According to LDA, Sn4C3Ge (space group No. 160) has a near-Fermi-level density of states (DOS, window half-width ≈ 0.2 eV) of 0.229 states/eV per atom.

At the rev-vdW-DF2 level, a sheet of WSeTe (+2.4% biaxial strain in its plane) (remark: without LO-TO splitting) shows a highest Γ-point phonon frequency of 266 cm⁻¹.

According to PBEsol, rhombohedral indium oxide ((0001) plane strained biaxially by -2%) has a calculated direct band gap of 1.257 eV. When unstrained In2O3 (Ia-3) is measured, the band gap is 2.7 eV.

At the PBEsol level, a two-dimensional crystal of bismuth telluroiodide (both in-plane lattice constants changed by +2%) shows a strain-induced change in total energy of 4.330 meV atom⁻¹ and an average in-plane stress σ2D (+ tensile, − compressive) of 0.673 N/m.

According to HSE06, Sc2GaN3 (space group No. 164) (same cell size and shape as Sc2InN3) has a calculated band gap Eg of 1.98 eV.

At the PBEsol level, LaZn2 (space group No. 74) (at 4 gigapascals) shows a calculated band gap Eg of 0.00 eV.

According to TPSS, KLiTa2O6 (space group R32) has an effective mass of electrons of 0.48 m0.

At the r2SCAN level, Na3AgS2 (space group No. 72) ((001) plane strained biaxially by +1%) shows an effective mass of electrons of 0.40 m0.

According to PBEsol, NiCuSn2 (space group No. 164) has a ΔHf of -0.20 eV atom⁻¹.

According to PBE, Al2PAs (space group No. 160) has an effective mass of electrons of 0.33 m0.

At the rVV10 level, AlB2As3 (space group P3m1) (remark: doubtful: the average over energy may be far from the value at the Fermi level itself, and can even change the other way) shows a near-Fermi-level density of states (DOS, window half-width ≈ 0.4 eV) of 0.234 states/eV per atom.

At the PBEsol level, YScInN3 (space group No. 156) (-1% axial strain in the [0001] direction) shows a volume per atom of 12.6 Å3/atom.

At the PBE level, HfTi3O8 (space group No. 21) shows a volume per atom of 12.3 Å3/atom.

According to LDA, Th2N2Se (space group I4/mmm) has a direction-averaged hole mass mh (harmonic mean) of 0.394 m0.

At the PW91 level, Co (space group Fm-3m) shows a net magnetization of 1.65 μB/atom. As measured, it has a saturation moment per atom of 1.7 μB (fcc, bulk phase value).

At the PBE level, lanthanum lutetium oxide (space group No. 167) shows a direction-averaged hole mass mh (harmonic mean) of 0.876 m0.

According to r2SCAN+rVV10, BiSbSe3 (space group No. 160) has a direction-averaged hole mass mh (harmonic mean) of 0.236 m0.

According to r2SCAN, WMoS2Se2 (space group No. 187) (remark: doubtful: it includes the strain energy of another functional's geometry) has a ΔHf of -0.79 eV atom⁻¹.

According to HSE06@PBE, Ge3Si3N8 (space group R-3m) (+1% biaxial strain in the (0001) plane) has a calculated direct band gap of 2.781 eV.

At the PBE+U level, Ca2MnB2O6 (space group No. 14) shows a net magnetization of 0.00 μB/atom.

At the PBEsol level, CaMg2As2 (space group No. 164) shows a static dielectric constant κ of 15.7.

According to r2SCAN, Sn3Ge5 (space group P-43m) has a lattice parameter a of 6.019 Å, a crystal density of 5.476 g/cm^3 and a mean nearest-neighbour distance of 2.559 Å.

At the RPBE level, CdZn3O4 (space group No. 8) (-1% axial strain in the [100] direction) shows a direction-averaged hole mass mh (harmonic mean) of 0.298 m0.

At the PET-OMAD-S+D3(BJ) (machine-learned potential) level, Hf3ZrO8 (space group No. 25) ((100) plane strained biaxially by +2.25%) shows a volume per atom of 11.0 Å3/atom.